* Mg2ZnBN3 (space group P63/mmc): PET-OMat-S (machine-learned potential) formation energy -0.76 eV per atom
* pyrochlore Lu2V2O7 (space group Fd-3m), at 4 GPa: revTPSS computed band gap 0.00 eV
* Sc8Pt4Cu2ZnCd (space group P2/m, No. 10), ε_biax = -1.6% in the (001) plane: r2SCAN longest distance from Pt to its first shell of neighbours 3.337 Å, strain normal to the (001) plane 1.598 %
* Y6FeAs2 (space group P-62m): r2SCAN (remark: doubtful; without LO-TO splitting) highest zone-center phonon frequency 206 cm⁻¹
* Rb2UBr6 (space group Fm-3m, No. 225): HSE06 volume 38.7 Å³ per atom
* La4Zn2In (space group R-3m): HSE06 density of states within about 0.2 eV of the Fermi level 0.877 states/eV per atom, elastic constant C11 60.39 GPa, elastic constant C12 35.87 GPa, elastic constant C13 14.05 GPa, elastic constant C33 79.42 GPa, elastic constant C44 -3.05 GPa
* MoCu3S4 (space group Ima2, No. 46): r2SCAN formation energy -0.34 eV per atom
* Ba3N (space group Cmme): MACE-MPA-0 (machine-learned potential) (remark: doubtful: it relaxed to a cell whose proportions differ from the given one's by over 8%; without LO-TO splitting) highest zone-center phonon frequency 337 cm⁻¹
* Sc4CSeS2 (space group Imma, No. 74), Imma-type order, 62% pairs of dissimilar atoms: BEEF-vdW (remark: doubtful: it includes the strain energy of another functional's geometry) formation energy -1.54 eV per atom
* Hf2Ge (space group I4/mcm, No. 140): PBEsol volume 18.8 Å³ per atom
* tellurium disulfide (TeS2) (space group P63/mmc, No. 194): r²SCAN50 computed smallest direct gap 3.154 eV
* Hf3VCo4 (space group P4/mmm, No. 123): r2SCAN net magnetic moment 0.63 μB per atom
* AlAuB4 (space group P6/mmm), on the lattice of MgAuB4: WC density of states within about 0.2 eV of the Fermi level 0.148 states/eV per atom
* bromoform (CHBr3) (space group P63, No. 173): SevenNet-l3i5+D3(BJ) (machine-learned potential) (remark: without LO-TO splitting) highest zone-center phonon frequency 3126 cm⁻¹
* MgTi3Co4 (space group R-3m, No. 166): rVV10+SOC density of states within about 0.2 eV of the Fermi level 0.524 states/eV per atom, largest spin moment on one atom 0.780 μB, largest orbital moment on one atom, in size 0.030 μB
* RbLiGeF6 (space group P312, No. 149), ε_biax = +1% in the (11-20) plane: HSE06 computed band gap 8.62 eV
* Ag5Au2 (space group C2/m, No. 12), ε_biax = -1% in the (100) plane: SCAN+rVV10 density of states within about 0.2 eV of the Fermi level 0.262 states/eV per atom
* Li2CdTe2 (space group P21/m, No. 11), under 1.5 GPa: r2SCAN mean electron effective mass 0.33 electron masses
* Co2Zn2CdSn (space group Amm2): r²SCAN-L density of states within about 0.2 eV of the Fermi level 0.527 states/eV per atom
* Rh2AgCu3 (space group P4/mmm, No. 123): HSE06 net magnetic moment 0.40 μB per atom
* CaZn2O3 (space group Immm, No. 71), using the SrZn2O3 cell parameters: HSE06+BSE refractive index at 589 nm with excitons 2.160
* MgLa2CoCu (space group P4/mmm): MACE-MPA-0 (machine-learned potential) (remark: without LO-TO splitting) highest zone-center phonon frequency 372 cm⁻¹
* MgLa2ZrO6 (space group R-3, No. 148), ε_biax = +0.5% in the (0001) plane: HSE06 lattice constant a 5.767 Å, lattice constant c 13.73 Å, density 6.163 g/cm³, mean distance to the nearest neighbour 2.139 Å, shortest distance from O to its first shell of neighbours 2.083 Å, longest distance from O to its first shell of neighbours 2.090 Å
* Lu4AsSb2Bi (space group P2/m, No. 10): MACE-MPA-0 (machine-learned potential) volume 27.3 Å³ per atom
* PtTa2Te6 (space group C2/m, No. 12): PET-MAD-S 1.6 (machine-learned potential) (remark: doubtful: it includes the strain energy of another functional's geometry) formation energy -0.43 eV per atom
* Co2Ag3Ni3 (space group Amm2, No. 38): r2SCAN (remark: doubtful: it includes the strain energy of another functional's geometry) formation energy 0.24 eV per atom
* Ti3NbO8 (space group Cmmm, No. 65): WC density of states within about 0.4 eV of the Fermi level 0.652 states/eV per atom, spin polarisation near the Fermi level 44.84 %, largest spin moment on one atom 0.275 μB
* GeAsSe (space group Pnna), +1.5% biaxial strain in the (001) plane: r²SCAN+D3(BJ) longest distance from Ge to its first shell of neighbours 2.489 Å, strain normal to the (001) plane -1.573 %
* CuMo8 (space group I4/mmm, No. 139), under uniaxial strain of +1.5% in the [110] direction, other dimensions fixed: r2SCAN density of states within about 0.2 eV of the Fermi level 0.743 states/eV per atom, energy relative to the unstrained cell 3.644 meV/atom, uniaxial stress, positive in tension 5.005 GPa
* Cs2Au2SeS5 (space group C2, No. 5): PBEsol mean electron effective mass 0.50 electron masses
* SrIn2SnO6 (space group R-3), +1% biaxial strain in the (0001) plane: HSE06 strain normal to the (0001) plane -0.641 %
* Ca4As2HBr (space group R3m, No. 160), R3m-type order, 20% pairs of dissimilar atoms: PBEsol energy relative to the R-3m order with 40% unlike pairs 120.0 meV/atom